{"compound": "IrVO4", "space_group": "C2/m", "method": "r2SCAN+U", "density [g/cm³]": 6.88, "energy above competing phases [meV/atom]": 86}
{"compound": "HfZrO4", "space_group": "#65", "method": "r²SCAN", "density [g/cm³]": 7.26, "cohesive energy [eV/atom]": 7.62}
{"compound": "orthorhombic CuTa2O6", "space_group": "#47", "method": "r2SCAN+U", "density [g/cm³]": 8.13, "energy above competing phases [meV/atom]": -3}
{"compound": "Hf5OsGe3", "space_group": "#193", "method": "GGA-PBEsol", "density [g/cm³]": 13.15, "energy above competing phases [meV/atom]": 205, "states at Fermi level [per eV per atom]": 0.58}
{"compound": "CsAl(CN2)2", "space_group": "#43", "system": "treated as non-magnetic", "method": "r²SCAN", "density [g/cm³]": 2.43, "cohesive energy [eV/atom]": 5.46}
{"compound": "RbGaSnTe4", "space_group": "#125", "method": "r2SCAN+rVV10", "density [g/cm³]": 4.76, "energy above competing phases [meV/atom]": 14, "cohesive energy [eV/atom]": 3.03}
{"compound": "RbBaSnNbO6", "space_group": "#216", "method": "r²SCAN", "density [g/cm³]": 6.45, "energy above competing phases [meV/atom]": 16, "cohesive energy [eV/atom]": 5.54}
{"compound": "LiRhPdSb", "space_group": "#129", "method": "r²SCAN", "density [g/cm³]": 9.25, "energy above competing phases [meV/atom]": 9, "cohesive energy [eV/atom]": 4.01, "states at Fermi level [per eV per atom]": 0.29}
{"compound": "AlIr2O6", "space_group": "#60", "method": "r²SCAN", "density [g/cm³]": 9.38, "energy above competing phases [meV/atom]": 118, "cohesive energy [eV/atom]": 5.34, "states at Fermi level [per eV per atom]": 0.38}
{"compound": "TeO", "space_group": "#131", "experimental value": "TeO (amorphous): density = 5.68 g/cm³", "method": "HSE", "density [g/cm³]": 6.49, "energy above competing phases [meV/atom]": 689}
{"compound": "PdTe2", "space_group": "P-3m1", "experimental value": "density = 8.33 g/cm³ (Cd(OH)2 (C6) type, single crystal, pycnometry)", "method": "r2SCAN+rVV10", "density [g/cm³]": 8.18, "energy above competing phases [meV/atom]": -52, "cohesive energy [eV/atom]": 3.50, "states at Fermi level [per eV per atom]": 0.47}
{"compound": "Cs2CdSiSe4", "space_group": "#15", "method": "r2SCAN+rVV10", "density [g/cm³]": 4.52, "energy above competing phases [meV/atom]": 3, "cohesive energy [eV/atom]": 3.38}
{"compound": "CoRuP2", "space_group": "Pmn21", "method": "r²SCAN", "density [g/cm³]": 7.35, "energy above competing phases [meV/atom]": 25, "cohesive energy [eV/atom]": 5.01, "states at Fermi level [per eV per atom]": 0.24}
{"compound": "Rb2NiZn6", "space_group": "#150", "method": "GGA-PBEsol", "density [g/cm³]": 4.29, "states at Fermi level [per eV per atom]": 0.45}
{"compound": "NiF3", "space_group": "#15", "method": "r2SCAN+U", "density [g/cm³]": 4.50, "energy above competing phases [meV/atom]": 18, "states at Fermi level [per eV per atom]": 0.03}
{"compound": "GaAl3Sb4", "space_group": "#215", "method": "r2SCAN+rVV10", "density [g/cm³]": 4.56, "energy above competing phases [meV/atom]": 2, "cohesive energy [eV/atom]": 3.41}
{"compound": "Ta2Os3IrZn2", "space_group": "#224", "method": "r²SCAN", "density [g/cm³]": 17.62, "energy above competing phases [meV/atom]": 26, "cohesive energy [eV/atom]": 6.58, "states at Fermi level [per eV per atom]": 0.50}
{"compound": "AgUS3", "space_group": "#62", "method": "r²SCAN", "density [g/cm³]": 6.51, "energy above competing phases [meV/atom]": 81, "cohesive energy [eV/atom]": 4.51}
{"compound": "Cu2Pd3O8", "space_group": "#12", "method": "r2SCAN+U", "density [g/cm³]": 6.73, "energy above competing phases [meV/atom]": 90}
{"compound": "BaZn(BO3)F", "space_group": "#174", "method": "r²SCAN", "density [g/cm³]": 4.89, "energy above competing phases [meV/atom]": 8, "cohesive energy [eV/atom]": 5.54}
{"compound": "La2ZnSnO6", "space_group": "#14", "method": "r²SCAN", "density [g/cm³]": 7.05, "energy above competing phases [meV/atom]": 19, "cohesive energy [eV/atom]": 5.74}
{"compound": "NaBiSb", "space_group": "#187", "method": "r2SCAN+rVV10", "density [g/cm³]": 6.79, "energy above competing phases [meV/atom]": 123, "cohesive energy [eV/atom]": 2.32, "states at Fermi level [per eV per atom]": 0.41}
{"compound": "CsY7Bi2Te6", "space_group": "#166", "method": "r2SCAN+rVV10", "density [g/cm³]": 6.33, "energy above competing phases [meV/atom]": 22, "cohesive energy [eV/atom]": 4.68, "states at Fermi level [per eV per atom]": 0.32}
{"compound": "Nb5MoB12", "space_group": "#166", "method": "r²SCAN", "density [g/cm³]": 6.96, "cohesive energy [eV/atom]": 6.90, "states at Fermi level [per eV per atom]": 0.383}